DFT results

## Mg5Sc4 (I4/mmm)
MN12-SX results
DOS near EF (about ±0.4 eV): 0.789 states/eV per atom

## hcp Ba, (0001) surface, 10.7 Å thick film
HSE06 hybrid DFT results
remark: doubtful: it includes the strain energy of another functional's geometry
specific surface energy: 0.3 J/m^2

## AlGaO3 (P61)
r2SCAN meta-GGA results
formation energy per atom: -2.6 eV per atom

## In2Al4P5As (P3m1), neutral Al vacancy (site 3 of 4), 48-atom cell, from the pure elements
r2SCAN meta-GGA results
formation energy E_f: 4.9 eV

## GeScTe4 (Cmc21)
DFT-LDA results
calculated band gap: 0.0 eV

## Cd7S8Zn (Amm2), Ga-for-Cd substitution (Ga_Cd) (site 2 of 5), substituted fraction x = 1/14
HSE06 hybrid DFT results
calculated largest spacing between adjacent energy levels near the Fermi level: 1.989 eV
calculated highest occupied to lowest unoccupied eigenvalue gap: 0.000 eV

## CdMgS3Zn (P63mc)
HSE06 hybrid DFT results
a: 4.000 angstrom
unit-cell parameter c: 19.63 angstrom
density: 3.642 g/cc
mean NN distance: 2.416 angstrom
shortest interatomic contact: 2.343 angstrom

## CaAl2Si2 (P63/mmc), neutral Si vacancy, 30-atom cell
r2SCAN meta-GGA results
average outward displacement of the defect's nearest neighbors: -0.082 angstrom
largest atomic shift in the host crystal: 0.149 angstrom

## SnGe11 (P-4m2), neutral Ge vacancy (site 1 of 6), 24-atom cell, Ge-rich
vdW-DF2 results
remark: doubtful: it includes the strain energy of another functional's geometry
formation energy E_f: 1.3 eV

## GaAl2PAs2 (Immm), (001) surface, 11.3 Å film
HSE06 hybrid DFT results
remark: doubtful: it includes the strain energy of another functional's geometry
specific surface energy: 0.6 J/m^2

## Cs2RbNbOF5 (I4mm), (100) surface, 13.3 Å film
r2SCAN meta-GGA results
specific surface energy: 0.3 J/m^2

## Ag15BiIn4 (P4/mmm), neutral In vacancy (V_In) (site 2 of 2), supercell of 40 atoms
r2SCAN meta-GGA results
DOS near EF (about ±0.4 eV): 0.300 states/eV per atom

## Mo2NbO8V (Cmmm), neutral Mo vacancy (Vac_Mo), 24-atom cell, chemical potentials of the pure elements
DFT (PBEsol) results
remark: not the ground state; doubtful
formation energy E_f: 3.2 eV

## AsLa4Te3 (Cmmm)
HSE12 results
DOS near EF (about ±0.4 eV): 0.391 states/eV per atom

## Co3FeSc2 (P63/mmc), (10-10) surface, 4.2 Å thick film
DFT (PBEsol) results
magnetic moment per atom: 0.9 μB/atom

## As5Ga6InP2 (Cm), neutral As vacancy (V_As) (site 4 of 5), 42-atom cell, chemical potentials of the pure elements
r2SCAN meta-GGA results
remark: doubtful
formation energy E_f: 3.8 eV